Sc4CoPt2Zn in R-3m; r2SCAN meta-GGA; plasma frequency ωp: 3.68 eV; rms band velocity at the Fermi level: 4.90 ×10⁵ m/s; ρ0 × λ: 18.5 ×10⁻¹⁶ Ω m²; plasma frequency along the direction where it is lowest: 3.64 eV; maximum plasma energy ħω_p: 3.70 eV; resistivity × MFP along the best axis: 18.4 ×10⁻¹⁶ Ω m²
Mg2Pd2Al in C2/c; r2SCAN meta-GGA; atomic volume: 17.4 Å³ per atom